Simulation summary

When dissolved W in OsAl (Pm-3m) (rich limits set by the pure elements or spontaneous vacancies, ignoring other compounds) is calculated with PBEsol on r²SCAN geometries (remark: the same calculation in r2SCAN missed its lab check), the equilibrium activation energy for diffusion by the Al vacancy mechanism, relative to its most stable site (Os-rich limit) is 7.73 eV and the equilibrium activation energy for diffusion by the Al vacancy mechanism, relative to its most stable site (Al-rich limit) is 8.43 eV. We ran RPBE on r²SCAN geometries on Co impurity in PtAl2 intermetallic (#225) (rich limits set by the pure elements or spontaneous vacancies, ignoring other compounds) (remark: the same calculation in r2SCAN missed its lab check) and found that its equilibrium activation energy for diffusion by the Al vacancy mechanism, relative to its most stable site (Pt-rich limit) is 1.66 eV and its equilibrium activation energy for diffusion by the Al vacancy mechanism, relative to its most stable site (Al-rich limit) is 5.37 eV.